Computed values

With PET-OMat-S (machine-learned potential), we obtain for ZrN [P63/mmc] (-3% biaxial strain in the (0001) plane) a lowest optical phonon frequency at Γ (imaginary shown as negative) of 173.5 cm⁻¹.

Calculations on trigonal TaMoS₂Se₂ [P3m1] (P = 1.5 GPa) with PBE+D3(BJ) yield a lattice parameter a of 3.274 Å, a cell parameter along the c axis of 12.13 Å, a D_calc of 7.358 g/cm^3, a mean NN distance of 2.470 Å, a shortest bond length from S to its first coordination sphere of 2.413 Å and a longest center-to-vertex distance in the S coordination polyhedron of 2.442 Å.

Calculations on rhombohedral ordered FeGe₀.₂₅Si₀.₇₅ [R3] with PBEsol (remark: doubtful: the gap is so narrow that the bands may be crossed or inverted) yield a theoretical Eg^dir of 0.133 eV.

Calculations on monoclinic GeC₅Si₂ [Cm] with r²SCAN yield a D_calc of 4.128 g/cm^3, a mean NN distance of 1.745 Å, a lattice parameter a of 9.864 Å, a lattice parameter b of 2.990 Å, a cell parameter along the c axis of 5.222 Å and a conventional unit cell angle β of 99.39 deg.

With PBE, we obtain for rhombohedral AgNiAsCl [R3m] a lattice parameter a of 3.422 Å, a cell parameter along the c axis of 22.09 Å, a D_calc of 6.157 g/cm^3, a mean NN distance of 2.456 Å, a shortest bond length from Cl to its first coordination sphere of 2.469 Å and a longest center-to-vertex distance in the Cl coordination polyhedron of 2.590 Å.

With PBE, we obtain for ZrTi3O8 [Immm] (+2% biaxial strain in the (001) plane) (remark: doubtful) a me* of 1.02 m₀.

With PBEsol, we obtain for tetragonal HfSi₄C₃Ge₂ [I4̄m2] (-2% axial strain in the [001] direction) a mean transverse strain ε_trans of 0.777 %.

Calculations on cubic CdNiS₂ [Fd3̄m] with r²SCAN yield a volume per atom of 16.5 Å^3/atom.

Calculations on tetragonal K₂SnI₆ [P4/mnc] with HSE06@PBE yield a theoretical VBM–CBM gap of 1.30 eV.

Calculations on orthorhombic W₂MoSi₆ [C222] with HSE06 yield a theoretical Eg^dir of 1.044 eV.

With r²SCAN, we obtain for TiPtSiGe [Pmc21] (+4.5% biaxial strain in the (001) plane) an out-of-plane strain normal to (001) of -4.647 %.

Calculations on monoclinic ordered MnS₀.₅Te₀.₅ [Cm] (at the lattice parameters of Cd₂STe) with PBE yield a magnetic moment of 2.50 μB/atom.

With HSE06@PBE, we obtain for cotunnite-type CaH2 [Pnma] a theoretical Eg^dir of 5.013 eV.

Calculations on monoclinic Ga₃P₂As [Cm] (Cm-type ordering) with r²SCAN (remark: doubtful: it includes the strain energy of another functional's geometry) yield a configurational energy (Imm2 ordering taken as zero) of 1.652 meV/atom.

Calculations on tetragonal SrPbTi₂O₆ [P4/mmm] (P = 3 GPa) with r²SCAN yield a theoretical Eg^dir of 2.473 eV.

Calculations on a sheet of CaH₂O₂ (+3% in-plane biaxial strain) with PBEsol yield a lowest optical phonon frequency at Γ (imaginary shown as negative) of 235.3 cm⁻¹.

Calculations on tetragonal Bi₂PbSnO₆ [P4/mmm] with SevenNet-l3i5 (machine-learned potential) yield a lowest optical phonon frequency at Γ (imaginary shown as negative) of -280.2 cm⁻¹.

With optB88-vdW, we obtain for Na4Mn4PAs3 [Pmm2] (spins ferromagnetic) (remark: doubtful: it includes the strain energy of another functional's geometry) a ΔHf of -0.35 eV per atom.

Calculations on cubic barium titanium oxide ([110], [001] shear strain component = +0.75%) with revTPSS yield a theoretical VBM–CBM gap of 1.78 eV. As measured, unstrained BaTiO3 (Pm-3m) has a band gap of 3.41 eV (thermal gap from high-temperature equilibrium conductivity (above 600 C), conductivity minimum vs PO2).

With BLYP, we obtain for rhombohedral Ag₂Cu₂Al [R3m] (+2.4% axial strain in the [0001] direction) (remark: doubtful: the k-mesh, or the interpolation on it, may be too coarse) a density of states within about 0.2 eV of the Fermi energy of 0.291 states/eV per atom.

Calculations on InGa3P4 [P3m1] with PBEsol yield a ΔHf of -0.32 eV per atom.

With PBEsol, we obtain for tetragonal KAgCl₂ (potassium dichloroargentate(I)) [P4/mmm] a C13 of 16.15 GPa, a C33 of 69.28 GPa and a C44 of 6.99 GPa.

With PBE, we obtain for rhombohedral ScAlO₃ (scandium orthoaluminate) [R3c] a ΔHf of -3.23 eV per atom.

With PBEsol, we obtain for ZrVSiGe [Pmm2] (+1.2% biaxial strain in the (001) plane) a lattice parameter a of 3.538 Å, a lattice parameter b of 3.974 Å, a cell parameter along the c axis of 4.567 Å, a D_calc of 6.280 g/cm^3, a mean NN distance of 2.669 Å and a longest center-to-vertex distance in the Ge coordination polyhedron of 2.863 Å.